DFT results

| Formula | Space group | System | Functional | Remark | Result |
|---|---|---|---|---|---|
| IrSi | Pnma | MnP-type structure, axes b < a < c, in tension along [001], other stresses relaxed | r²SCAN | - | stored elastic energy at 15% elongation 176.7 meV per atom; stored elastic energy at 17.5% elongation 228.7 meV per atom; stored elastic energy at 18.8% elongation 254.5 meV per atom; stored elastic energy at 20% elongation 277.7 meV per atom |
| gas-phase reaction [Lu(OMe)3]2 → 2 Lu(OMe)3 | - | - | PBE0-D3(BJ) | not checked against measurements | entropy change of the reaction at 298 K and 1 bar 189 J/(mol K) |
| La,Sc-codoped polar orthorhombic (Pca2_1) ZrO2 with La on 3.12% and Sc on 3.12% of the cation sites and compensating vacancies on 1.56% of the O sites | - | stress-free, one quasi-random Zr30LaScO63 cell, single domain, axis 1 the long one and 3 along the polarization as counted from fluorite | PBEsol | not checked against measurements | elastic constant C44 78 GPa; elastic constant C55 76 GPa; elastic constant C66 107 GPa |
| W at the Hf site near the interface of a-HfO2 on ML WSe2 | - | 5.9 Å into the amorphous HfO2 from interface 1, at a site bonded to 7 O | HSE06+D3(BJ) | one site in one model; this method missed its lab check | vertical charge transition level (+2 → +1, at the charge-+2 geometry) above the valence band edge of monolayer WSe2 1.27 eV; energy gained by relaxing the defect in charge state +1 from the geometry of charge state +2 0.99 eV; mass-weighted structural difference between the equilibrium geometries in charge states +2 and +1 3.1 amu^½ Å |
| a-InGaZnO (In:Ga:Zn = 1:1:2) | - | O atom (bonded to 1 In, 1 Ga and 2 Zn; to 1 In and 3 Zn without the defect; 2.39 Å from the defect) at an O vacancy (charge 0; the missing O was bonded to 2 In and 1 Ga; nearest metals Ga at 1.5 Å, In at 1.7 Å, In at 2.2 Å, Ga at 3.3 Å and Ga at 3.5 Å) | r²SCAN | such values missed their lab check; a learned potential made the glass | ¹⁷O quadrupole coupling constant (C_Q) -3.83 MHz; EFG asymmetry parameter η 0.10 |
| quartz (silica) | P3_221 | C_{Si}-H_{i}, net spin 1 μB at charge 0 and 0 μB at charge -1, in a metastable form at charge 0 | HSE06 | one charge is never the lowest (negative U) | (0/−) acceptor level above the valence band 4.59 eV; (0/−) acceptor level below the conduction band 3.23 eV |
| single Co impurity atom in amorphous BN with sp² bonding | - | charge -1, mean over cells' lowest sites | r²SCAN | the glass is a bond-switching model; the guest binds to a flaw of the glass in some cells | Bader charge of Co 0.63 e; total spin magnetic moment 2 μB |
| amorphous In-Ga-Zn oxide (In:Ga:Zn = 2:3:1) | - | In atom (bonded to 5 O; 2.07 Å from the defect) at an O vacancy (charge +2; the missing O was bonded to 2 In, 1 Ga and 1 Zn; nearest metals In at 2.1 Å, Ga at 2.2 Å, In at 2.3 Å, Zn at 2.6 Å and In at 3.2 Å) | r²SCAN | not checked against measurements; a learned potential made the glass; without the cell's charged background, about 0.2 eV higher per unit of positive charge; with the core hole its sign may differ | initial-state chemical shift of the In 1s binding energy from its mean in the defect-free film 0.55 eV; defect-induced initial-state shift in the In 1s binding energy of the same atom 0.40 eV |
| monoclinic ScAl7N8 | Cm | Ca_{Al} defect, an ordered alloy, on the 2a site with 4 N neighbours at a mean 1.91 Å | r²SCAN | - | Q_Bader(Ca), q = -1 1.42 e |
| AlCpI2 adsorbed on Al/Cu-terminated θ-CuAl2(101) | - | - | r2SCAN+rVV10//rev-vdW-DF2 | the same calculation in rev-vdW-DF2 missed its lab check on binding energies | Gibbs free energy change on adsorption (harmonic) at 200 °C and 10 Pa -0.76 eV; Gibbs free energy change on adsorption (harmonic) at 300 °C and 10 Pa -0.49 eV; Gibbs free energy change on adsorption (harmonic) at 400 °C and 10 Pa -0.23 eV |
| bond scission in SiHCl3* giving SiHCl2* + Cl* on Si-terminated tetragonal WSi2(112) after adsorption of an additional 14.5 Si atoms nm⁻² | - | 1.24 nm² cell | RPBE//rev-vdW-DF2 | not checked against measurements; an adsorbed state may be short-lived; the surface itself rearranges; the search may have missed a lower arrangement of the layer | reaction energy with each species adsorbed separately -1.21 eV |
| bare Pt(111) | - | Si atom (in C5H16NSi2; bonded to N and 3 C) of reacted SiMe3(NHSiMe3) (split into C5H16NSi2 (on Pt) and CH3 (on Pt)), coverage 0.94 per nm² | PBEsol ΔSCF on r2SCAN+rVV10 geometries | its lab check passed, but had no case like this; other products may be lower | E_B(Si 2p3/2) (E_F = 0, calibrated to one experimental line) 100.41 eV |
| O vacancy near the interface of the (001) face of monoclinic HfO2 on amorphous SiO2 | - | 0.7 Å into the monoclinic HfO2 from interface 1 | HISS | one site in one model; a metastable level in HSE06; the defect moves or rebonds away from this site; the same calculation in HSE06 missed its lab check | E_t − E_V (+2/+1, m-HfO2) 5.40 eV |
| SiH3OCH(CH3)2 adsorbed on Si/Ti-terminated C54-TiSi2(131) (axes a < b < c) | - | - | detailed balance with unit sticking on rev-vdW-DF2 | this method missed its lab check on binding energies; some starts fell apart, so it may be short-lived | log10 k_des (s⁻¹) at 200 °C -1.9; log10 k_des (s⁻¹) at 300 °C 1.6; log10 k_des (s⁻¹) at 400 °C 4.0 |
| amorphous In-Ga-Zn oxide (In:Ga:Zn = 5:1:6) | - | O atom (neighbours In at 2.03 Å (which has 5 O), In at 2.08 Å (3 O), In at 2.09 Å (5 O); 2.55 Å from the defect) at an O vacancy (charge 0; the missing O was bonded to 3 In; nearest metals In at 1.5 Å, In at 2.2 Å, In at 2.6 Å, In at 3.5 Å and Zn at 3.5 Å), 1 eV broadening, energy scale calibrated to ZnO's measured peak | r2SCAN with half a core hole | such values missed their lab check; a learned potential made the glass; includes a lasting rearrangement of the glass | O K-edge onset energy (σ = 0.25 Mb) 530.64 eV; center of gravity of the O K-edge absorption from 528 to 548 eV 538.69 eV; position of the 1st of 4 absorption peaks at the O K edge 533.4 eV; hν at the 2nd of 4 O K-edge absorption maxima 535.0 eV; oxygen K-edge NEXAFS peak position (3rd peak out of 4) 540.8 eV; E_peak (O K-edge XAS, peak 4 of 4) 543.0 eV |
| SiC | F-43m | Fe on Si's site at the Si core of the Lomer edge dislocation, Burgers vector 1/2⟨110⟩, line along ⟨110⟩, glide plane (001), core structure: 5/7 ring, one defect per 12.3 Å of line | HSE06 on r2SCAN geometries | the same calculation in r2SCAN missed its lab check in Si; the crystal between the cell's cores is strongly sheared | binding energy to the dislocation (positive = attractive) at a Fermi level 0.34 eV above the VBM 1.11 eV; binding energy to the dislocation (positive = attractive) at a Fermi level 2.18 eV above the VBM 1.10 eV |
| C | Fd-3m | Mo on C's site, charge +1, spin 1/2, about C2v symmetry, nucleus: C with 4 C at 1.52 to 1.55 Å, 3.91 Å from the atom with the most spin, mean of 4 alike | HSE06 | - | ¹³C hyperfine tensor eigenvalue with the smallest absolute value 1.55 MHz; ¹³C hyperfine principal value A_2 (intermediate in magnitude) 1.61 MHz; ¹³C hyperfine principal value A_zz (largest in magnitude) 3.31 MHz; core-polarization contribution to the ¹³C isotropic hyperfine coupling constant -0.26 MHz |
| Pd in place of one Si atom 1.4 Å below the Si-terminated NiSi2(111) surface | - | - | RPBE on rescaled rev-vdW-DF2 geometries | the same calculation in rev-vdW-DF2 missed its lab check on pure metals | Pd_Si defect formation energy with chemical potentials from solid Pd and solid Si -0.13 eV; E_seg (vs. equivalent site 4.6 Å deep, negative when this site is preferred) 0.41 eV |
| amorphous In-Zn oxide (In:Zn = 1:3) | - | Zn atom (bonded to 4 O; to 5 O without the defect; 3.69 Å from the defect) at an O vacancy (charge 0; the missing O was bonded to 1 In and 3 Zn; nearest metals Zn at 1.5 Å, Zn at 1.5 Å, In at 2.1 Å, Zn at 2.5 Å and Zn at 3.0 Å) | LAK on r2SCAN geometries | such values missed their lab check; a learned potential made the glass; it may ionize in a larger cell | electric quadrupole interaction constant C_Q(⁶⁷Zn) 28.6 MHz |
| near-interface arsenic vacancy in the Al2O3/Ga-terminated GaAs(001) stack | - | 4.7 Å into the GaAs from interface 1, the upper cation-terminated (001) face of GaAs against Al2O3, at a site bonded to 4 Ga | HSE06 | one site in one model; the defect moves or rebonds away from this site | net spin moment of the cell at charge -3 0.00 μB; d(Ga–Ga), shortest across the vacancy in the -3 charge state 2.43 Å |
| Si-O bond breaking by H3PO4(aq) in SiO2 modeled as a SiF3-OSiH3 cluster | - | no further explicit waters, etchant at 1 mol/L, associative path | B3LYP-D4/C-PCM | this method missed its lab check | free energy difference at 25 °C between the two points that fix the ωB97M-V barrier (upper minus lower) 54.1 kJ mol⁻¹ |
| adsorbed CH3CH2OH on Rh(111) bearing 1.3 preadsorbed 1,1,1,5,5,5-hexafluoroacetylacetonate (hfac) groups per nm² | - | 1.57 nm² cell, hfac: hexafluoroacetylacetonate | optB88-vdW//rev-vdW-DF2 | the same calculation in rev-vdW-DF2 missed its lab check on clean surfaces | adsorbate binding energy (negative = attractive) -1.33 eV |
| tetragonal (P42/nmc) Hf0.5Zr0.5O2 with Al on 6.25% of the cation sites and Ta on 6.25% of the cation sites | - | clamped to the polar phase's (001) plane at 0% biaxial strain, in its own lowest orientation, one quasi-random Hf14Zr14Al2Ta2O64 cell | r²SCAN | the same calculation in r2SCAN+rVV10 missed its lab check; the tetragonal cell is distorted, and is tetragonal only on average | energy difference from the polar Pca2_1 film, E − E_film(Pca2_1) 17.3 meV per formula unit |
| Ga at the fcc Cu Σ17(410)[001] symmetric tilt grain boundary | - | substituting for Cu 1.1 Å from the boundary plane, one solute atom per 0.79 nm² | r²SCAN | this method missed its lab check | E_seg vs. substitutional solute in bulk Cu (E_seg < 0: segregation favored) -0.17 eV |
| adsorbed CH3C(CH2)O on W(110) | - | - | optB88-vdW//rev-vdW-DF2 | the same calculation in rev-vdW-DF2 missed its lab check | reaction energy to form it from the gases CH4, H2O and H2 0.93 eV |
| ZrO2:Eu (Pca2₁, 6.25% cation-site substitution, 1.56% of O sites vacant for charge balance) | - | stress-free, one quasi-random Zr30Eu2O63 cell, uniform polarization reversal through the tetragonal structure | r2SCAN+rVV10 | 4f levels left out | transition-state volume per cation 34.46 Å3; theoretical bandgap energy (at the transition state) 4.18 eV |
| Na in place of Zn at the 180° domain wall on (21-30) in wurtzite ZnO | - | an IDB* with a kink every 2½ cells, whose step moves those kinks, charge -1, one defect per 89 Å² of wall | r2SCAN on r2SCAN+rVV10 geometries | not checked against measurements; uncorrected for its images' field, which can attract the wall | defect–domain-wall binding energy (positive = attractive) 0.085 eV; abs(E_domain 1 − E_domain 2) of the defect 0.000 eV |
| cubic GaP (gallium phosphide) | F-43m | knocked-on gallium atom, bonded to 4 P, 144-atom cell at 0 K, kicked about 3° off [-1-1-1], 68° from pointing at a bonded neighbour, on a line that passes 2.1 Å from the P atom 4.0 Å ahead, one trajectory after a recoil of 9.95 eV | r2SCAN molecular dynamics | - | displacement of the primary knock-on atom from its lattice site at 650.97 fs 4.61 Å |
| aqueous-phase Ge-H cleavage reaction between HF and the Ge(GeH3)(SiH3)2-H cluster representing SiGe | - | 3 further explicit waters, etchant at 1 mol/L, direct path with no adduct | PBE0-D3(BJ)/SMD//B3LYP-D4 | this method missed its lab check | ΔG_RC relative to isolated reactants (T = 25 °C) 29.3 kJ mol⁻¹; ΔG‡ vs. separated reactants (Ge–F formation, Ge–H cleavage, H transfer, 25 °C) 146.2 kJ mol⁻¹; ΔG of the product complex vs. separated reactants (25 °C) 39.0 kJ mol⁻¹ |
| wurtzite aluminum nitride | - | Ir_{Al} defect, charge 0, spin 1, about C3v symmetry, nucleus: N with 3 Al at 1.90 Å and 1 Ir at 2.06 Å, 2.06 Å from the atom with the most spin | r2SCAN on HSE06 geometries | in a test radical the isotropic part was over 25% off the all-electron value | ¹⁴N isotropic hyperfine coupling constant 0.34 MHz; ¹⁴N anisotropic hyperfine constant b (A∥ = a + 2b) -0.82 MHz |
| boundary diffusion of O along the commensurate (coincidence) Ir(111)/3C-SiC(111) interface, Si termination | - | matched at 4:3 surface cells, rotated by 30°, SiC strained by 1.9% and 1.9% | RPBE | the same calculation in r2SCAN missed its lab check; an idealized interface | diffusion activation energy along [-101], including any defect formation 1.82 eV; diffusion activation energy along [1-21], including any defect formation 1.82 eV; change in diffusion activation energy from bulk to boundary (direction of lowest activation energy) -0.81 eV; activation energy in the easiest direction minus the bulk value, plus the segregation energy -3.19 eV |
| zinc-blende indium phosphide | F-43m | Cr_{In} defect, neutral, 3 unpaired electrons | PBEsol (partly with r2SCAN force constants) + T-matrix | not checked against measurements; leaves out scattering by the defect's spin or reorientation; rough, as its electronic state depends on the k-points; sensitive to a small gap between the defect's levels | lowest phonon scattering resonance frequency (sharp or broad) from phase-shift analysis 0.84 THz |